Re at a Σ = 13 (431)[-111] symmetric tilt GB in body-centred cubic Mo, area per solute atom of 1.01 nm² by PBEsol (remark: the same calculation in r2SCAN missed its lab check) -> minimum segregation energy over all sites, relative to a substitutional site in bulk Mo (negative if bound) -0.34 eV
surface reaction N(CH3)2* + NH3* ⟶ HN(CH3)2* + NH2* on the Hf/N-terminated HfN(100) slab by rev-vdW-DF2 (remark: the program warned about an electronic state) -> transition-state N–H bond length for the bond being broken 1.31 Å, N-H separation at the saddle point for the nascent bond 1.33 Å, magnitude of the TS imaginary frequency with the slab atoms held fixed 978 cm-1, Bader charge on the adsorbate in the transition state (net) -0.73 e, change in forward activation energy on including zero-point energy -0.08 eV
adsorbed Ta(CH3)3 on ε-TaN(10-11) (N termination) by optB88-vdW//rev-vdW-DF2 (remark: the same calculation in rev-vdW-DF2 missed its lab check) -> E_form (ref. Ta(s), CH4(g), H2(g)) 0.37 eV
tetragonal polymorph of ZrO2 (P42/nmc) with 3.12% of its cation sites taken by Ga and 3.12% by Nb, zero pressure, one Zr30GaNbO64 SQS by r²SCAN+rVV10 -> effective coordination number around O 3.2, average bond distance of O to its bonded neighbors 2.133 Å
InGaZnO4 (IGZO) in P2/m, N substitutional on O (NO), Ga and Zn ordered in rows, charge +4, C1 symmetry, local vibrational mode: the highest of 3 found about its light atoms by r2SCAN (remark: its lab check passed, but had no case like this; further local modes may be missing) -> harmonic wavenumber 1103 cm-1, harmonic wavenumber after ¹⁴N → ¹⁵N isotopic substitution at the defect N atom 1080 cm-1, harmonic vibrational frequency with ¹⁸O substituted for ¹⁶O at an O site 1.35 Å from the defect N atom 1086 cm-1
gas-phase dissociation Al(iBu)Cl2 → AlCl2 + iBu by CCSD(T)//ωB97X-D3(BJ) (remark: not checked against measurements) -> bond dissociation energy (BDE) at 0 K 3.44 eV
amorphous multicomponent oxide with In, Ga and Zn cations in a mole ratio of 3:1:1, In atom (neighbours O at 2.05, 2.14, 2.19 and 2.30 Å; nearest metal Zn at 3.01 Å; 2.12 Å from the defect) with the most spin in its sphere at an O vacancy (charge +1; the missing O was bonded to 4 In; nearest metals In at 2.1 Å, In at 2.2 Å, In at 2.5 Å, In at 2.6 Å and In at 3.6 Å) by LAK on r²SCAN geometries (remark: a learned potential made the glass; the structure isn't a minimum in HSE06; this form is never the stable one in HSE06) -> s-orbital spin population in the atom's PAW sphere 0.071 electrons, α minus β p-electron population in the atom's PAW sphere 0.074 electrons, net spin of d character in the atom's projector augmented-wave sphere 0.008 electrons
three-coordinated Ge defect (2 × Ge, 1 × O neighbors) near the interface of Ge(001) with GeO2, 0.9 Å into the Ge from interface 1, total charge 0, reaction: Ge• + H2 → Ge-H + H by LC-ωPBE (remark: one path at one site in one model; the released atom ends up bonded, not free; not checked against measurements) -> initial-state energy relative to the isolated neutral dangling bond and gas-phase H2 0.38 eV, energy at the top of the minimum-energy path relative to the unreacted neutral dangling bond and isolated H2 1.58 eV, reaction energy for infinitely separated reactants and products 1.35 eV
Ca–Ta pair (neutral atoms, isolated), lowest-lying state found, central collision (b = 0), energy in the centre-of-mass frame by scalar-relativistic PBE0 (remark: not checked against measurements; lacks spin-orbit coupling, which matters here) -> internuclear separation at closest approach for E = 1 eV 2.093 Å, internuclear separation at closest approach for E = 3 eV 1.884 Å, internuclear separation at closest approach for E = 10 eV 1.616 Å, internuclear separation at closest approach for E = 30 eV 1.363 Å, internuclear separation at closest approach for E = 100 eV 1.078 Å
gas-phase dissociative ionization e⁻ + SiMe2F → SiMe2 + F⁺ + 2 e⁻ by r²SCAN-D4//ωB97X-D3(BJ) (remark: not checked against measurements) -> 0 K thermochemical threshold energy 23.30 eV
zinc-blende BP in F-43m, As on B's site, charge +1, 1 unpaired electron by HSE06 (remark: from a small supercell, whose images affect the defect strongly) -> minimum principal value of the onsite force-constant tensor Φ_ii of the arsenic atom 20.7 eV/Å², on-site IFC of As (intermediate axis) 20.7 eV/Å², As self-force constant along the stiffest principal axis 21.3 eV/Å²
gaseous Sn(allyl)Cl2, name: (allyl)dichlorotin by ωB97M-V//ωB97X-D3(BJ) (remark: not checked against measurements) -> adiabatic ionization energy (rearranged cation) 7.12 eV
SiO2 on diamond(111), O atom (bonded to 2 Si at 1.61 to 1.62 Å with an angle of 136°; 5.2 Å into the amorphous SiO2 from the interface) in a stack by r²SCAN ΔSCF on HSE06 geometries (remark: atoms' shifts narrowly missed their lab check; one small model of the interface) -> core-level shift (CLS) of O 1s from its mean binding energy at interior sites of the amorphous SiO2 -0.12 eV
TiSi2 (titanium disilicide) in Cmcm, Ti randomly substituted for Si, 9% of Si sites, equivalent to 6.1 per 100 total lattice sites by PBEsol -> closest Ti···Ti contact 2.46 Å, minimum Ti–Si nearest-neighbor distance 2.46 Å, closest Si···Si contact 2.34 Å
the reaction CHCHCHCHC* → CCHCHCHC* + H* on Ir(111) by r²SCAN+rVV10//rev-vdW-DF2 (remark: the same calculation in rev-vdW-DF2 missed its lab check) -> activation energy (E_a) relative to the adsorbed reactant state 0.49 eV
Ni/Si-terminated NiSi(111): SiCl2OC(CH3)(CHC(CH3)(O))* -> acac* + SiCl2*, acac: acetylacetonate by harmonic transition-state theory on r²SCAN+rVV10//rev-vdW-DF2 (remark: the same calculation in rev-vdW-DF2 missed its lab check on barriers; the surface itself rearranges) -> decadic logarithm of the forward rate coefficient in s⁻¹ at 200 °C 1.4, decadic logarithm of the forward rate coefficient in s⁻¹ at 300 °C 3.6, decadic logarithm of the forward rate coefficient in s⁻¹ at 400 °C 5.2
Si(001)-2×1 with H background coverage around the reaction site and one Ge surface atom at the nearest like site not bonded to that site, reaction SiHCl3(g) → SiHCl2* + Cl* (dissociative adsorption) at the two atoms of one dimer (bare Si and bare Si), 2.36 nm² slab cell by r²SCAN+rVV10 -> transition-state interatomic distance of the Si–Si bond made in the reaction 3.08 Å, TS distance between the Cl and Si atoms that become bonded 2.40 Å, R(Si-Cl) in the transition-state geometry, bond broken 2.16 Å, lower bound on the imaginary frequency of the transition state 100 cm-1
dissociative ionization of gaseous MoO(NH2) by electron impact to give MoO + NH2⁺ + 2 e⁻ by B2GP-PLYP-D3(BJ)//ωB97X-D3(BJ) (remark: not checked against measurements) -> 0 K thermochemical threshold energy 15.15 eV
TiN (titanium mononitride) in Fm-3m, stretched along [210], otherwise unconstrained by PBEsol (remark: not checked against measurements; in r2SCAN an instability sets in before the peak) -> engineering tensile strain at peak stress 16.1 %
Sr/Ti co-substituted wurtzite AlN with cation-site fractions of 4.17% Sr and 4.17% Ti, zero pressure, one Al44Sr2Ti2N48 SQS by HSE06 (remark: not checked against measurements) -> cell parameter a 3.149 Å, c-axis lattice constant 5.011 Å
hydroxylated hexagonal La2O3(0001), with 10.0 OH per nm², surface O atom (bonded to 3 La, and to Hf of the adsorbate; 0.9 Å below the adsorbate-free surface's top heavy atom) beside the adsorbed product of the step O-H* + HfCl4 → O-HfCl3* + HCl, coverage 0.83 per nm² by r²SCAN on r²SCAN+rVV10 geometries (remark: one of several forms of this termination; the surface is metastable, as it has a lower form; the product may have lower forms) -> ground-state partial charge on O from Bader analysis -1.30 e
water-solvated [Cu(C3H6NO3)(H2O)2] complex, T-shaped, singlet, ligand bound by 1 amine N, protonated at alcohol O; ligand, in any protonation state: L-serinate by ωB97M-V/SMD//B3LYP-D4 with 12 explicit outer waters -> intrinsic atomic orbital charge summed over the explicit outer waters -0.19 e
clean (0001) facet of Ru, tricarbonyl(trimethylenemethane)ruthenium adsorbed on a full inhibitor layer of trimethylamine (bound by NMe3 → C3H8N* + ½ H2; 3.2 per nm²), less one molecule per cell,, lateral cell area: 1.57 nm² by optB88-vdW//r²SCAN+rVV10 (remark: not checked against measurements; it binds more strongly between the inhibitors) -> molecular ΔE_ads (negative for binding) -0.89 eV
rutile-type TiO2 with 2 substitutional Sc on the Ti sublattice and 1 vacancy on the O sublattice per 12-formula-unit cell, most stable configuration found, fully relaxed, Pm symmetry, ideal rutile axes, a ≤ b by LDA (remark: not checked against measurements; the rutile cell can't hold a distortion that may lower it; the cell is polar, so this may be a frozen ferroelectric's response; undoped rutile TiO2 comes out much too soft; includes local shifts around the defects) -> point-charge polarization with formal ionic charges 5.9 μC/cm2